First-principles data

| Crystal | System | Method | Remark | Onset of the O K-edge absorption (where the cross-section reaches 0.25 Mb) [eV] | Centroid of the O K-edge absorption (over 528 to 548 eV) [eV] | Peak energy of the O K-edge absorption (1st of 3 peaks) [eV] | Peak energy of the O K-edge absorption (2nd of 3 peaks) [eV] | Peak energy of the O K-edge absorption (3rd of 3 peaks) [eV] |
|---|---|---|---|---|---|---|---|---|
| In-Ga-Zn oxide (amorphous, 2:1:3 metal atomic ratio) | O atom (neighbours Zn at 1.98 Å (which has 4 O), Zn at 2.00 Å (5 O), Zn at 2.08 Å (4 O), In at 2.18 Å (5 O); 2.71 Å from the defect) at an O vacancy (charge +2; the missing O was bonded to 2 In and 1 Zn; nearest metals Zn at 2.3 Å, In at 2.3 Å, In at 2.8 Å, In at 3.1 Å and In at 3.2 Å), 1 eV broadening, energy scale calibrated to ZnO's measured peak | LAK with a full core hole on r2SCAN geometries | such values missed their lab check; a learned potential made the glass | 531.35 | 538.44 | 534.3 | 540.1 | 544.6 |